indium zinc oxide (amorphous, 1 In per 2 Zn), O atom (neighbours Zn at 1.98 Å (which has 4 O), Zn at 1.99 Å (4 O), Zn at 2.02 Å (4 O), In at 2.15 Å (5 O)), defect-free, melt-quenched sample 4 by r²SCAN (remark: not checked against measurements; a learned potential made the glass) → initial-state O 1s core-level binding energy shift relative to the O average in the defect-free film 0.42 eV
amorphous InGaZnO_x (In/Ga/Zn molar ratio 3/2/1), O atom (neighbours Ga at 1.84 Å (which has 4 O), Ga at 2.00 Å (5 O), Zn at 2.05 Å (4 O), Zn at 2.18 Å (5 O)), defect-free, melt-quenched sample 7 by r²SCAN (remark: not checked against measurements; a learned potential made the glass) → initial-state O 1s core-level binding energy shift relative to the O average in the defect-free film -0.07 eV
indium gallium oxide (amorphous, 1 In per 5 Ga), O atom (bonded to 1 In and 2 Ga; to 1 In and 3 Ga without the defect; 3.66 Å from the defect) at interstitial H (charge -1; as H on metal; nearest metals Ga at 1.5 Å, Ga at 2.6 Å, Ga at 2.7 Å, In at 2.8 Å and Ga at 3.1 Å) by r²SCAN (remark: not checked against measurements; a learned potential made the glass; usually not the lowest form at this charge; includes a lasting rearrangement of the glass; without the cell's charged background, about 0.2 eV higher per unit of positive charge; with the core hole its sign may differ) → initial-state O 1s core-level binding energy shift relative to the O average in the defect-free film -0.13 eV, O 1s binding energy shift in the initial-state approximation, relative to the same atom without the defect -0.25 eV
amorphous InGaZnO_x (In/Ga/Zn molar ratio 4/2/3), O atom (bonded to 4 In; 3.80 Å from the defect) at an O vacancy with one H 3.5 Å away (charge -1; as H on metal; the missing O was bonded to 3 In and 1 Zn; the metals nearest to the vacant site are In at 1.9 Å, In at 2.2 Å, In at 2.2 Å, In at 2.4 Å and Zn at 2.9 Å) by r²SCAN (remark: not checked against measurements; a learned potential made the glass; it may ionize in a larger cell; metals trap two of the electrons, and in HSE06 such forms are almost never as stable as charge +1; without the cell's charged background, about 0.2 eV higher per unit of positive charge; with the core hole its sign may differ) → initial-state O 1s core-level binding energy shift relative to the O average in the defect-free film 0.19 eV, O 1s binding energy shift in the initial-state approximation, relative to the same atom without the defect -0.41 eV
amorphous-phase In₂O₃, O atom (bonded to 3 In; 1.52 Å from the defect) at interstitial H (charge +1; as a hydroxyl; nearest metals In at 2.6 Å, In at 2.7 Å, In at 2.7 Å, In at 2.9 Å and In at 2.9 Å) by r²SCAN (remark: not checked against measurements; a learned potential made the glass; without the cell's charged background, about 0.2 eV higher per unit of positive charge; with the core hole its sign may differ) → initial-state O 1s core-level binding energy shift relative to the O average in the defect-free film 0.25 eV, O 1s binding energy shift in the initial-state approximation, relative to the same atom without the defect 0.43 eV
gallium zinc oxide (amorphous, 2 Ga per 1 Zn), O atom (bonded to 3 Ga; 2.67 Å from the defect) at an O vacancy with one H 3.0 Å away (charge -1; as H on metal; the missing O was bonded to 2 Ga and 2 Zn; the metals nearest to the vacant site are Ga at 1.1 Å, Ga at 1.7 Å, Zn at 2.5 Å, Ga at 3.2 Å and Zn at 3.4 Å) by r²SCAN (remark: not checked against measurements; a learned potential made the glass; metals trap two of the electrons; includes a lasting rearrangement of the glass; without the cell's charged background, about 0.2 eV higher per unit of positive charge; with the core hole its sign may differ) → initial-state O 1s core-level binding energy shift relative to the O average in the defect-free film 0.46 eV, O 1s binding energy shift in the initial-state approximation, relative to the same atom without the defect 0.02 eV
amorphous Ga-Zn oxide (Ga:Zn = 1:1), O atom (neighbours Ga at 1.84 Å (which has 4 O), Zn at 1.98 Å (4 O), Zn at 2.01 Å (3 O); 2.67 Å from the defect) at an O vacancy holding two H (charge 0; as two H on metals; the missing O was bonded to 1 Ga and 2 Zn; nearest metals Ga at 1.8 Å, Zn at 2.0 Å, Zn at 2.1 Å, Zn at 2.8 Å and Zn at 3.7 Å) by r²SCAN (remark: not checked against measurements; a learned potential made the glass; with the core hole its sign may differ) → initial-state O 1s core-level binding energy shift relative to the O average in the defect-free film 0.03 eV, O 1s binding energy shift in the initial-state approximation, relative to the same atom without the defect 0.44 eV
gallium zinc oxide (amorphous, 1 Ga per 2 Zn), O atom (bonded to 2 Ga and 1 Zn; 3.85 Å from the defect) at an O vacancy with one H 2.6 Å away (charge -1; as H on metal; the missing O was bonded to 4 Zn; the metals nearest to the vacant site are Zn at 1.5 Å, Zn at 1.6 Å, Zn at 1.8 Å, Zn at 2.1 Å and Zn at 3.5 Å) by r²SCAN (remark: not checked against measurements; a learned potential made the glass; metals trap two of the electrons, and in HSE06 such forms are almost never as stable as charge +1; without the cell's charged background, about 0.2 eV higher per unit of positive charge; with the core hole its sign may differ) → initial-state O 1s core-level binding energy shift relative to the O average in the defect-free film -0.03 eV, O 1s binding energy shift in the initial-state approximation, relative to the same atom without the defect 0.00 eV
indium gallium oxide (amorphous, 2 In per 1 Ga), O atom (bonded to 2 In and 1 Ga; 3.39 Å from the defect) at an O vacancy with one H 4.4 Å away (charge +1; as H on metal; the missing O was bonded to 1 In and 2 Ga; the metals nearest to the vacant site are Ga at 2.1 Å, Ga at 2.5 Å, In at 2.7 Å, In at 3.1 Å and Ga at 3.2 Å) by r²SCAN (remark: not checked against measurements; a learned potential made the glass; without the cell's charged background, about 0.2 eV higher per unit of positive charge; with the core hole its sign may differ) → initial-state O 1s core-level binding energy shift relative to the O average in the defect-free film -0.20 eV, O 1s binding energy shift in the initial-state approximation, relative to the same atom without the defect -0.01 eV
amorphous InGaZnO_x (In/Ga/Zn molar ratio 1/3/2), O atom (bonded to 1 In and 2 Ga; 3.04 Å from the defect) at an O vacancy holding one H (charge +1; as H on metal; the missing O was bonded to 2 In and 1 Ga; nearest metals In at 1.9 Å, In at 2.1 Å, Ga at 2.8 Å, Zn at 3.3 Å and Ga at 3.4 Å) by r²SCAN (remark: not checked against measurements; a learned potential made the glass; without the cell's charged background, about 0.2 eV higher per unit of positive charge; with the core hole its sign may differ) → initial-state O 1s core-level binding energy shift relative to the O average in the defect-free film 0.09 eV, O 1s binding energy shift in the initial-state approximation, relative to the same atom without the defect 0.05 eV
indium gallium oxide (amorphous, 1 In per 2 Ga), O atom (neighbours Ga at 1.83 Å (which has 4 O), In at 2.04 Å (5 O), In at 2.12 Å (5 O); 2.56 Å from the defect) at interstitial H (charge -1; as H on metal; nearest metals Ga at 1.7 Å, In at 1.9 Å, Ga at 3.1 Å, Ga at 3.2 Å and In at 3.2 Å) by r²SCAN (remark: not checked against measurements; a learned potential made the glass; usually not the lowest form at this charge; includes a lasting rearrangement of the glass; without the cell's charged background, about 0.2 eV higher per unit of positive charge; with the core hole its sign may differ) → initial-state O 1s core-level binding energy shift relative to the O average in the defect-free film -0.05 eV, O 1s binding energy shift in the initial-state approximation, relative to the same atom without the defect -0.42 eV
amorphous Ga-Zn oxide (Ga:Zn = 5:1), O atom (bonded to 2 Ga and 1 Zn; 3.64 Å from the defect) at an O vacancy (charge +2; the missing O was bonded to 3 Ga; nearest metals Ga at 1.6 Å, Ga at 2.2 Å, Ga at 2.6 Å, Ga at 3.3 Å and Ga at 3.4 Å) by r²SCAN (remark: not checked against measurements; a learned potential made the glass; includes a lasting rearrangement of the glass; without the cell's charged background, about 0.2 eV higher per unit of positive charge; with the core hole its sign may differ) → initial-state O 1s core-level binding energy shift relative to the O average in the defect-free film 0.12 eV, O 1s binding energy shift in the initial-state approximation, relative to the same atom without the defect 0.08 eV
amorphous InGaZnO4 of low density (5.24 g/cm³), O atom (bonded to 1 Ga and 3 Zn; 3.20 Å from the defect) at an O vacancy with one H 3.7 Å away (charge -1; as H on metal; the missing O was bonded to 1 In and 2 Zn; the metals nearest to the vacant site are In at 1.7 Å, Zn at 1.8 Å, Zn at 1.9 Å, Zn at 2.5 Å and Zn at 3.2 Å) by r²SCAN (remark: not checked against measurements; a learned potential made the glass; metals trap two of the electrons, and in HSE06 such forms are almost never as stable as charge +1; without the cell's charged background, about 0.2 eV higher per unit of positive charge; with the core hole its sign may differ) → initial-state O 1s core-level binding energy shift relative to the O average in the defect-free film 0.07 eV, O 1s binding energy shift in the initial-state approximation, relative to the same atom without the defect -0.17 eV
amorphous InGaZnO_x (In/Ga/Zn molar ratio 3/1/1), O atom (bonded to 3 In and 1 Zn; 3.12 Å from the defect) at an O vacancy with one H 2.7 Å away (charge -1; as H on metal; the missing O was bonded to 4 In; the metals nearest to the vacant site are In at 1.9 Å, In at 2.3 Å, In at 2.6 Å, In at 2.7 Å and In at 2.8 Å) by r²SCAN (remark: not checked against measurements; a learned potential made the glass; it may ionize in a larger cell; metals trap two of the electrons, and in HSE06 such forms are almost never as stable as charge +1; without the cell's charged background, about 0.2 eV higher per unit of positive charge; with the core hole its sign may differ) → initial-state O 1s core-level binding energy shift relative to the O average in the defect-free film 0.15 eV, O 1s binding energy shift in the initial-state approximation, relative to the same atom without the defect 0.20 eV
amorphous InGaZnO_x (In/Ga/Zn molar ratio 5/1/6), O atom (bonded to 4 In; 3.43 Å from the defect) at interstitial H (charge -1; as a hydroxyl; nearest metals In at 2.7 Å, Zn at 2.7 Å, Ga at 2.8 Å, Zn at 2.8 Å and Zn at 3.3 Å) by r²SCAN (remark: not checked against measurements; a learned potential made the glass; it may ionize in a larger cell; metals trap two of the electrons, and in HSE06 such forms are almost never as stable as charge +1; without the cell's charged background, about 0.2 eV higher per unit of positive charge; with the core hole its sign may differ) → initial-state O 1s core-level binding energy shift relative to the O average in the defect-free film -0.23 eV, O 1s binding energy shift in the initial-state approximation, relative to the same atom without the defect -0.02 eV
gallium zinc oxide (amorphous, 1 Ga per 5 Zn), O atom (bonded to 1 Ga and 3 Zn; 3.58 Å from the defect) at an O vacancy with one H 2.4 Å away (charge -1; as H on metal; the missing O was bonded to 4 Zn; the metals nearest to the vacant site are Zn at 1.6 Å, Zn at 1.6 Å, Zn at 1.8 Å, Zn at 2.3 Å and Zn at 3.2 Å) by r²SCAN (remark: not checked against measurements; a learned potential made the glass; the structure isn't a minimum in HSE06; it may ionize in a larger cell; metals trap two of the electrons, and in HSE06 such forms are almost never as stable as charge +1; without the cell's charged background, about 0.2 eV higher per unit of positive charge; with the core hole its sign may differ) → initial-state O 1s core-level binding energy shift relative to the O average in the defect-free film 0.06 eV, O 1s binding energy shift in the initial-state approximation, relative to the same atom without the defect -0.12 eV
indium zinc oxide (amorphous, 1 In per 3 Zn), O atom (bonded to 1 In and 3 Zn; 3.94 Å from the defect) at an O vacancy (charge 0; the missing O was bonded to 2 In and 1 Zn; nearest metals Zn at 1.2 Å, In at 1.9 Å, In at 2.1 Å, Zn at 3.2 Å and Zn at 3.4 Å) by r²SCAN (remark: not checked against measurements; a learned potential made the glass; with the core hole its sign may differ) → initial-state O 1s core-level binding energy shift relative to the O average in the defect-free film 0.15 eV, O 1s binding energy shift in the initial-state approximation, relative to the same atom without the defect -0.03 eV
amorphous InGaZnO_x (In/Ga/Zn molar ratio 1/1/4), O atom (bonded to 4 Zn; 3.71 Å from the defect) at an O vacancy holding one H (charge +1; as H on metal; the missing O was bonded to 1 Ga and 2 Zn; nearest metals Ga at 1.8 Å, Zn at 2.1 Å, Zn at 2.8 Å, Zn at 3.2 Å and Zn at 3.3 Å) by r²SCAN (remark: not checked against measurements; a learned potential made the glass; without the cell's charged background, about 0.2 eV higher per unit of positive charge; with the core hole its sign may differ) → initial-state O 1s core-level binding energy shift relative to the O average in the defect-free film 0.27 eV, O 1s binding energy shift in the initial-state approximation, relative to the same atom without the defect 0.06 eV
indium zinc oxide (amorphous, 5 In per 1 Zn), O atom (bonded to 4 In; 2.91 Å from the defect) at an O vacancy (charge +2; the missing O was bonded to 3 In; nearest metals In at 2.3 Å, In at 2.5 Å, In at 2.8 Å, In at 3.2 Å and In at 3.2 Å) by r²SCAN (remark: not checked against measurements; a learned potential made the glass; without the cell's charged background, about 0.2 eV higher per unit of positive charge; with the core hole its sign may differ) → initial-state O 1s core-level binding energy shift relative to the O average in the defect-free film 0.31 eV, O 1s binding energy shift in the initial-state approximation, relative to the same atom without the defect 0.21 eV
amorphous In-Ga-Zn oxide (In:Ga:Zn = 2:3:1), O atom (bonded to 1 In, 2 Ga and 1 Zn; 2.42 Å from the defect) at an O vacancy (charge 0; the missing O was bonded to 1 In and 2 Ga; nearest metals Ga at 1.6 Å, Ga at 1.6 Å, In at 2.3 Å, Ga at 3.5 Å and Ga at 3.8 Å) by r²SCAN (remark: not checked against measurements; a learned potential made the glass; with the core hole its sign may differ) → initial-state O 1s core-level binding energy shift relative to the O average in the defect-free film 1.39 eV, O 1s binding energy shift in the initial-state approximation, relative to the same atom without the defect 0.30 eV
amorphous InGaZnO_x (In/Ga/Zn molar ratio 1/2/1), O atom (bonded to 2 In and 2 Zn; 3.38 Å from the defect) at an O vacancy with one H 3.9 Å away (charge -1; as H on metal; the missing O was bonded to 1 In, 2 Ga and 1 Zn; the metals nearest to the vacant site are Ga at 1.8 Å, In at 2.0 Å, In at 2.2 Å, Zn at 2.5 Å and In at 3.2 Å) by r²SCAN (remark: not checked against measurements; a learned potential made the glass; the structure isn't a minimum in HSE06; metals trap two of the electrons, and in HSE06 such forms are almost never as stable as charge +1; without the cell's charged background, about 0.2 eV higher per unit of positive charge; with the core hole its sign may differ) → initial-state O 1s core-level binding energy shift relative to the O average in the defect-free film -0.48 eV, O 1s binding energy shift in the initial-state approximation, relative to the same atom without the defect -0.37 eV
amorphous InGaZnO_x (In/Ga/Zn molar ratio 1/4/1), O atom (bonded to 1 In, 1 Ga and 2 Zn; 3.90 Å from the defect) at an O vacancy (charge 0; the missing O was bonded to 1 In, 1 Ga and 1 Zn; nearest metals Ga at 1.5 Å, In at 1.8 Å, Zn at 2.5 Å, Ga at 3.3 Å and Ga at 3.5 Å) by r²SCAN (remark: not checked against measurements; a learned potential made the glass; with the core hole its sign may differ) → initial-state O 1s core-level binding energy shift relative to the O average in the defect-free film 0.04 eV, O 1s binding energy shift in the initial-state approximation, relative to the same atom without the defect -0.09 eV
amorphous InGaZnO_x (In/Ga/Zn molar ratio 2/1/2), O atom (bonded to 2 Ga and 2 Zn; 3.90 Å from the defect) at an O vacancy (charge 0; the missing O was bonded to 2 In and 1 Zn; nearest metals In at 1.9 Å, Zn at 2.3 Å, Zn at 2.6 Å, In at 2.7 Å and Zn at 3.2 Å) by r²SCAN (remark: not checked against measurements; a learned potential made the glass; it may ionize in a larger cell; with the core hole its sign may differ) → initial-state O 1s core-level binding energy shift relative to the O average in the defect-free film 0.42 eV, O 1s binding energy shift in the initial-state approximation, relative to the same atom without the defect 0.07 eV
amorphous InGaZnO_x (In/Ga/Zn molar ratio 10/1/1), O atom (bonded to 3 In and 1 Zn; 2.75 Å from the defect) at an O vacancy holding one H (charge +1; as H on metal; the missing O was bonded to 1 In, 1 Ga and 1 Zn; nearest metals Ga at 1.8 Å, Zn at 2.0 Å, In at 2.2 Å, In at 3.3 Å and In at 3.7 Å) by r²SCAN (remark: not checked against measurements; a learned potential made the glass; the structure isn't a minimum in HSE06; without the cell's charged background, about 0.2 eV higher per unit of positive charge; with the core hole its sign may differ) → initial-state O 1s core-level binding energy shift relative to the O average in the defect-free film -0.14 eV, O 1s binding energy shift in the initial-state approximation, relative to the same atom without the defect 0.29 eV